transition state of the gas-phase oxidative addition Ir(hfac)(CO)2 + HI → IrH(hfac)I(CO)2, singlet path; hfac: hexafluoroacetylacetonate by ωB97X-D3(BJ) -> magnitude of the imaginary frequency 189 cm-1, total Hirshfeld charge on the first reactant's atoms 0.11 e
transition state of the gas-phase oxidative addition MoHCp(CO)2 + CH3CH2I → MoH(C2H5)CpI(CO)2, singlet PES by ωB97X-D3(BJ) -> magnitude of the imaginary frequency 435 cm-1, total Hirshfeld charge on the first reactant's atoms -0.05 e
transition state of the gas-phase reaction Ru(EtCp)(dmpd) + Si(NH2)4 → Ru(EtCp)(NH2) + Si(NH2)3(CH(C(CH2)(CH3))2), singlet path, step 2 of 2; second reactant: a molecular model of an amino group; surface modeled: silicon nitride; dmpd: 2,4-dimethylpentadienyl by ωB97X-D3(BJ) (remark: another of the model's groups binds in the highest saddle, which may lie too low) -> magnitude of the imaginary frequency 78 cm-1, Ru-N distance (additional bond between the two reactants) 2.15 Å, Ru-N Mayer bond order (additional bond between the two reactants) 0.46, total Hirshfeld charge on the first reactant's atoms 0.06 e
transition state for the gas-phase protolysis reaction Sn(CH3)4 + HI → Sn(CH3)3I + CH4, singlet PES by ωB97X-D3(BJ) -> magnitude of the imaginary frequency 1130 cm-1, total Hirshfeld charge on the first reactant's atoms 0.27 e
the transition state of the gas-phase protolysis WH2(CH3)4 + H2 → WH3(CH3)3 + CH4, singlet path by ωB97X-D3(BJ) -> magnitude of the imaginary frequency 925 cm-1, W-H distance (additional bond between the two reactants) 1.84 Å, W-H Mayer bond order (additional bond between the two reactants) 0.30, total Hirshfeld charge on the first reactant's atoms -0.05 e
gas-phase silyl-transfer TS leading from the reactants VOCl3 and Si2Cl6 to the products VO(SiCl3)Cl2 and SiCl4, singlet PES by ωB97X-D3(BJ) -> magnitude of the imaginary frequency 108 cm-1, V-Si distance (additional bond between the two reactants) 2.76 Å, V-Si Mayer bond order (additional bond between the two reactants) 0.33, V-Cl distance (additional bond between the two reactants) 2.83 Å, V-Cl Mayer bond order (additional bond between the two reactants) 0.18, total Hirshfeld charge on the first reactant's atoms -0.13 e
the transition state of the gas-phase ligand exchange PtH(CH3)(CO)2 + BH3 → PtH2(CO)2 + BH2CH3, singlet path by ωB97X-D3(BJ) -> magnitude of the imaginary frequency 155 cm-1, Pt-B distance (additional bond between the two reactants) 2.47 Å, Pt-B Mayer bond order (additional bond between the two reactants) 0.19, total Hirshfeld charge on the first reactant's atoms 0.27 e
transition state of the gas-phase abstraction Ru(acac)2(CO)2 + OH → Ru(CH3C(O)CHC(CH2)O)(acac)(CO)2 + H2O, doublet path; acac: acetylacetonate by ωB97X-D3(BJ) -> magnitude of the imaginary frequency 1288 cm-1, total Hirshfeld charge on the first reactant's atoms 0.13 e, net spin population on the first reactant's atoms 0.37
the transition state of the gas-phase oxidative addition Ir(acac) + CH4 → IrH(acac)(CH3), singlet path, step 2 of 2; acac: acetylacetonate by ωB97X-D3(BJ) -> magnitude of the imaginary frequency 344 cm-1, total Hirshfeld charge on the first reactant's atoms -0.03 e
the transition state of the gas-phase oxidative addition MoI4 + N2H4 → Mo(NH2)2I4, singlet path, step 1 of 2 by ωB97X-D3(BJ) (remark: spin-contaminated) -> magnitude of the imaginary frequency 262 cm-1, total Hirshfeld charge on the first reactant's atoms -0.26 e, magnitude of the net spin population on the first reactant's atoms 0.01